DFT results

| Formula | System | Theory | Remark | Stable defect charge at EF − EV = 0, with EV that of a-Si3N4 [e] | q(EF = E_CBM), a-Si3N4 [e] |
|---|---|---|---|---|---|
| O vacancy close to the interface between SiO2 and the underlying Si3N4 | distance to interface 2 = 1.4 Å, in a-SiO2, Si coordination number 2 | HISS | one site in one model; shallow levels aren't counted; the defect moves or rebonds away from this site | 2 | 0.00 |